Within the relaxation of a second structure type (r²SCAN), half-Heusler NiSbY is found to have a computed change of the functional's gap to the ZrBeSi-type form of -0.40 eV and a change of volume to the ZrBeSi-type form of -0.3 %. Within the relaxation of a second structure type (r²SCAN), AuMgSb (space group F-43m, no. 216) is found to have a computed change of the functional's gap to the ZrBeSi-type form of 0.00 eV and a change of volume to the ZrBeSi-type form of -4.5 %. Within the relaxation of a second structure type (r²SCAN), BiCeNi (space group F-43m, no. 216) is found to have a computed change of the functional's gap to the ZrBeSi-type form of 0.00 eV and a change of volume to the ZrBeSi-type form of 0.0 %. half-Heusler BiCuMg was studied in the relaxation of a second structure type (r²SCAN), where its computed change of the functional's gap to the ZrBeSi-type form equals 0.00 eV and its change of volume to the ZrBeSi-type form equals 2.9 %. MgSnZn (space group F-43m, no. 216) was studied in the relaxation of a second structure type (r²SCAN), where its computed change of the functional's gap to the ZrBeSi-type form equals 0.00 eV and its change of volume to the ZrBeSi-type form equals -5.5 %. half-Heusler RhSbTi (space group F-43m, no. 216) was studied in the relaxation of a second structure type (r²SCAN), where its computed change of the functional's gap to the ZrBeSi-type form equals -0.94 eV and its change of volume to the ZrBeSi-type form equals -10.9 %. half-Heusler VRuSb (space group F-43m) was studied in the relaxation of a second structure type (r²SCAN), where its computed change of the functional's gap to the ZrBeSi-type form equals -0.45 eV and its change of volume to the ZrBeSi-type form equals -5.6 %. NbRhSb (space group F-43m, no. 216) was studied in the relaxation of a second structure type (r²SCAN), where its computed change of the functional's gap to the ZrBeSi-type form equals 0.00 eV and its change of volume to the ZrBeSi-type form equals -12.4 %. Within the relaxation of a second structure type (r²SCAN), half-Heusler YNiBi (space group F-43m) is found to have a computed change of the functional's gap to the ZrBeSi-type form of -0.31 eV and a change of volume to the ZrBeSi-type form of -0.5 %. half-Heusler AsIrZr was studied in the relaxation of a second structure type (r²SCAN), where its computed change of the functional's gap to the ZrBeSi-type form equals -0.66 eV and its change of volume to the ZrBeSi-type form equals -6.0 %. Within the relaxation of a second structure type (r²SCAN), BiRhZr (space group F-43m, no. 216) is found to have a computed change of the functional's gap to the ZrBeSi-type form of -1.14 eV and a change of volume to the ZrBeSi-type form of -10.0 %. half-Heusler ZrPdPb (space group F-43m) was studied in the relaxation of a second structure type (r²SCAN), where its computed change of the functional's gap to the ZrBeSi-type form equals -0.44 eV and its change of volume to the ZrBeSi-type form equals -9.6 %. Within the relaxation of a second structure type (r²SCAN), half-Heusler MgPtSb is found to have a computed change of the functional's gap to the ZrBeSi-type form of 0.00 eV and a change of volume to the ZrBeSi-type form of -5.7 %.